Task: estimate the r2SCAN+rVV10 result for the reaction [C2F3O2]* + Ru(tmm)(CO)3 → [C2F3O2]Ru(tmm)(CO)2* + CO (Ru(tmm)(CO)3 = tricarbonyl(trimethylenemethane)ruthenium) at a full inhibitor layer of CF3COOH (bound by CF3COOH + OH* → C2O2F3* + H2O; 3.4 per nm²) on amorphous SiO2 with 4.1 OH per nm² (1.45 nm² cell) (remark: not checked against measurements; an unconfirmed saddle; one patch of a glass that a learned potential made; the slab has a lower form).
Answer: apparent barrier (transition state vs. separated reactants) 1.36 eV and ΔE‡ (from the adsorbed state) 2.00 eV